1. Y4IrPd3 [P4/mmm]: r2SCAN D(E_F) with spin-orbit interaction 0.56 per eV per atom
2. Pd3Sb2S2 [I2_13]: r2SCAN D(E_F) with spin-orbit interaction 0.24 per eV per atom
3. Au4Zn2Sn3 [C2/m]: r2SCAN D(E_F) with spin-orbit interaction 0.34 per eV per atom
4. La6CoIr2 [P2_1/c]: r2SCAN D(E_F) with spin-orbit interaction 1.02 per eV per atom, atomization energy per atom with SOC 4.92 eV per atom